First-principles data

compound; symmetry; system; functional; remark; result
amorphous form of In2O3; -; In atom (bonded to 6 O at 2.10 to 2.52 Å), pristine, quenched model 1; r²SCAN with semicore states; "such values missed their lab check, which had only other elements; a learned potential made the glass"; nuclear quadrupole interaction constant C_Q(¹¹⁵In) 295 MHz
amorphous InGaZnO4 (cooled at 3 K/ps); -; "O atom (bonded to 1 In, 1 Ga and 1 Zn; 3.97 Å from the defect) at an O vacancy holding one H (charge +1; as H on metal; the missing O was bonded to 2 In and 1 Zn; nearest metals Zn at 2.1 Å, In at 2.1 Å, In at 2.1 Å, Ga at 3.0 Å and Zn at 3.5 Å)"; DFT-r2SCAN; "such values missed their lab check; a learned potential made the glass"; "¹⁷O quadrupole coupling constant (C_Q) 4.31 MHz; electric field gradient asymmetry parameter 0.53"
AlCTa2; P63/mmc; one H atom captured by the Al monovacancy; DFT-r2SCAN; not checked against measurements; "log₁₀ c_v for 50% H trapping at 100 °C (c_v in vacancies per host atom) -16.4; log₁₀ c_v for 50% H trapping at 400 °C (c_v in vacancies per host atom) -9.2; log₁₀ c_v for 50% H trapping at 800 °C (c_v in vacancies per host atom) -5.8"
IrSi; Pnma; one H atom captured by the Si monovacancy, H adjacent to 2 Ir; PBEsol on rescaled r²SCAN geometries; not checked against measurements; "binding energy E_b between the vacancy and the H interstitial (zero-point vibrations omitted, positive if binding is favourable) 1.15 eV; vacancy trap binding energy for the hydrogen interstitial (attraction positive, r2SCAN ZPVE included) 1.07 eV"
adsorbate-free Ru(0001); -; "band of the C-C stretch of CH bonded to two C and Ru (mixed with the bend of CH bonded to two C and Ru; the highest in wavenumber of 4 such; 2 modes per cell) at the reacting site after the step aniline → NHPh* + H* (aniline dissociates at a bond to H), 1.0 nm² per periodic cell"; DFT-PBEsol; "such values missed their lab check in r2SCAN+rVV10; the product may have lower forms"; intensity-weighted centroid of the harmonic frequencies 1420 1/cm
(2×1)-reconstructed Si0.5Ge0.5(100) surface with each dimer atom capped by a single Cl; -; band of the Ge-Cl stretch of Cl bonded to Ge (4 modes per cell), 1.2 nm² per periodic cell; r²SCAN+rVV10; "not checked against measurements; this method's intensities are noisy on Si and Ge, and weak ones by twofold or more; one random arrangement of the alloy"; IR band intensity per simulation cell (electric field along the surface normal) 23 km/mol
CoSiTa; Pnma; r2SCAN cell and atomic positions, with c > a > b; DFT-PBEsol; -; "ρλ along the a axis at constant λ 77.5 ×10⁻¹⁶ Ω m²; resistivity–mean free path product for transport along b, constant-λ approximation 42.4 ×10⁻¹⁶ Ω m²; c-axis ρ₀λ figure of merit in the constant-mean-free-path approximation 59.1 ×10⁻¹⁶ Ω m²; resistivity × mean free path (constant MFP, based on direction-averaged conductivity) 56.2 ×10⁻¹⁶ Ω m²"
amorphous oxide with a metal composition of In:Ga:Zn = 10:1:1; -; "O atom (bonded to 3 In and 1 Ga; 2.47 Å from the defect) at interstitial H (charge +1; as a hydroxyl; nearest metals In at 2.5 Å, In at 2.6 Å, In at 2.7 Å, In at 2.9 Å and In at 3.1 Å)"; DFT-r2SCAN; "not checked against measurements; a learned potential made the glass; includes a lasting rearrangement of the glass; without the cell's charged background, about 0.2 eV higher per unit of positive charge; with the core hole its sign may differ"; "initial-state O 1s binding energy relative to the average for oxygen in the defect-free film 0.24 eV; initial-state chemical shift of the O 1s XPS binding energy from the same atom's defect-free value 0.01 eV"
beta-N4Si3; P63/m; -; optB88-vdW//rev-vdW-DF2; "not checked against measurements; has imaginary modes"; "harmonic-phonon reaction free energy for formation from solid Si and N2 gas (200 °C, 1 bar) -0.926 eV per atom; harmonic-phonon reaction free energy for formation from solid Si and N2 gas (300 °C, 1 bar) -0.870 eV per atom; harmonic-phonon reaction free energy for formation from solid Si and N2 gas (400 °C, 1 bar) -0.814 eV per atom"
substitutional F on the O site in amorphous In-Zn-O (In:Zn = 1:2); -; charge -1, as a fluoride ion, with two electrons trapped near it, with F bonded to In at 2.27 Å, In at 2.30 Å, In at 2.38 Å; DFT-r2SCAN; "a learned potential made the glass; the ion has left its site, so it's more like an interstitial near a neutral vacancy"; "highest harmonic vibrational frequency of the defect atoms (host fixed) 330 1/cm; Bader charge on that F atom -0.82 e"
amorphous TiO2 with 4.1 OH per nm²; -; reaction O-H* + HfCpCl3 → O-Hf(C5H5)Cl2* + HCl (HfCpCl3 = trichloro(cyclopentadienyl)hafnium), 1.46 nm² cell, gas at 10 Pa; transition-state theory on HSE06-D3(BJ)//r²SCAN+rVV10; "not checked against measurements; one patch of a glass that a learned potential made; with estimated vibrations"; "Arrhenius activation energy for desorption of the gaseous product at 250 °C 0.46 eV; log10(k_des/s⁻¹) of the gaseous product at 250 °C 11.5"
bare RuAl(110); -; "surface Ru atom (bonded to H, 6 Al and 4 Ru, and to 2 C of the adsorbate; 0.2 Å above the adsorbate-free surface's top heavy atom; one of 2 alike) beside reacted GaEt3 (split into C2H5Ga (on Al and Ru) and 2 × C2H5 (on Ru)), coverage 1.00 per nm²"; RPBE ΔSCF on r²SCAN+rVV10 geometries; "its lab check passed, but had no case like this; its calibration, in a metal, may not carry over; other products may be lower"; Ru 3d5/2 core-electron binding energy (CEBE) from E_F on a scale anchored to one measured line 279.16 eV